Simulation summary

Calculations on a neutral Mg vacancy in Mg2SeTe in R-3m (52-atom cell) with r2SCAN yield a mean outward shift of the defect site's first shell of neighbours of 0.065 Å and a largest shift of a host atom of 0.152 Å. Calculations on an In_Ge center in thortveitite-type Sc2Ge2O7 (1 of 6 replaced) with HSE06 yield a lattice constant a of 6.478 Å, a lattice constant b of 8.871 Å, a lattice constant c of 5.078 Å, a mean distance from the doped site to its 4 nearest neighbours of 2.008 Å and a change in volume per atom of 3.722 %. Calculations on a Ge_In center in Ca2Au3InAl4 in P-4m2, no. 115 (1 of 4 replaced) with r2SCAN yield a substitution energy of -0.09 eV. Calculations on a neutral V_Na center (site 1 of 3) in Na2MnSiSe4 in P-4, no. 81 (32 atoms per supercell) with PBEsol yield a calculated widest gap near the Fermi level of 0.701 eV and a calculated gap between filled and empty levels of 0.000 eV. With PBEsol, we obtain for a (100)-oriented surface of Rb2MgHF3 in Immm, no. 71 (t_film = 10.1 Å) an electron affinity of 0.77 eV. With LDA, we obtain for Mo3Al2C in P4_132, no. 213 (remark: doubtful: it includes the strain energy of another functional's geometry) a formation energy of -0.20 eV/atom. With PBEsol+D3, we obtain for a two-dimensional crystal of Li2TeI6 an ionization energy of 6.41 eV. With LDA, we obtain for RhSn in P-3m1, no. 164 a density of states within about 0.4 eV of the Fermi level of 0.422 states/eV per atom.